Computed values

We ran r2SCAN on HSE06 geometries on a vacancy of P next to interstitial H in zinc-blende GaP (F-43m) (charge -1, spin 1/2, about Cs symmetry, nucleus: P with 4 Ga at 2.35 to 2.40 Å, 2.4 Å from the atom with the most spin) (remark: the isotropic part lacks core polarization) and found that its isotropic hfcc a(³¹P) is 207 MHz and its ³¹P anisotropic hyperfine coupling constant b (A∥ = a + 2b) is 19.2 MHz.
We ran PBEsol on HSE06 geometries on the Si(In)-V(P) associate in InP (charge +1, spin 1/2, about Cs symmetry, nucleus: P with 1 Si at 2.28 Å and 3 In at 2.61 to 2.62 Å, 2.28 Å from the atom with the most spin, mean of 3 alike) (remark: the isotropic part lacks core polarization; in a test radical the isotropic part was over 25% off the all-electron value) and found that its isotropic hfcc a(³¹P) is 69.4 MHz and its ³¹P anisotropic hyperfine coupling constant b (A∥ = a + 2b) is 16.8 MHz.